DFT results

* Mn3Ni (P63/mmc), (0001) surface, 5.9 Å film: DFT-LDA (remark: doubtful: it includes the strain energy of another functional's geometry) surface formation energy 5.12 J/m^2
* rhombohedral Mo2 Ta1 W2 (#166), (0001)-oriented surface, 9.1 Å film: vdW-DF-cx (remark: doubtful: it includes the strain energy of another functional's geometry) surface formation energy 3.64 J/m^2
* orthorhombic Cd1 Hg2 Se5 Zn2 (#44), (010)-oriented surface, 8.3 Å film: r²SCAN+D4+SOC (remark: doubtful: it includes the strain energy of another functional's geometry) surface formation energy 0.37 J/m^2
* TaWMo4 (Cmmm), (100) surface, 4.5 Å film: r²SCAN surface formation energy 3.01 J/m^2